## ordered K₀.₅Li₀.₅Ag₃Se₂ in Cm, no. 8
PBE+D3 results
remark: doubtful: it includes the strain energy of another functional's geometry
energy of mixing from KAg3Se2 and LiAg3Se2 in the C2/m structure: 36.15 meV/atom